Calculated properties

Formula & System & Method & Remark & Result \\
\hline
Ag at the (10-11)[1-210] symmetric tilt grain boundary in hcp Ru & substituting for Ru 2.3 Å from the boundary plane, one solute atom per 0.66 nm² & r2SCAN meta-GGA & this method missed its lab check & segregation energy from a substitutional site in bulk Ru (negative if bound) -0.28 eV \\
F segregant at the Ti-terminated Ru(0001)/TiN(111) coincidence interface & Γ = 1/1.01 atoms/nm², 16:13 interface supercell, twisted by 13.9°, TiN lattice strained 0.3% and 0.3% & RPBE & not checked against measurements; an idealized interface, with no sites tried inside the TiN & segregation energy from a substitutional site in bulk Ru (negative if bound) (most stable site) -3.23 eV \\
phosphorus at the coincidence interface joining Ru(0001) to bcc Ta(110) & substituting on the most open Ru site, one solute atom per 0.76 nm², matched at 6:5 surface cells, rotated by 19.5°, Ta strained by 0.2% and -1.8% & r2SCAN meta-GGA & not checked against measurements; an idealized interface, with no sites tried inside the Ta & segregation energy from a substitutional site in bulk Ru (negative if bound) -1.22 eV \\
Cu at the coincidence interface between Ru(0001) and β-Si3N4(0001) & solute in place of Ru, 0.9 Å away from the interface plane, areal density one solute per 1.58 nm², 25:3 cell matching, rotation angle 30°, Si3N4 in-plane strains of 2.6% and 2.6% & r2SCAN meta-GGA & not checked against measurements; an idealized interface, with no sites tried inside the Si3N4 & segregation energy from a substitutional site in bulk Ru (negative if bound) -0.54 eV \\
Ru(0001)/Ti(0001) coincidence interface with a solute Cu atom & one solute atom per 1.01 nm², with Ti strained 2.2% and 2.2% to fit a 16:13 surface-cell match at 13.9° rotation & RPBE & not checked against measurements; an idealized interface, with no sites tried inside the Ti & segregation energy from a substitutional site in bulk Ru (negative if bound) (most stable site) -0.55 eV \\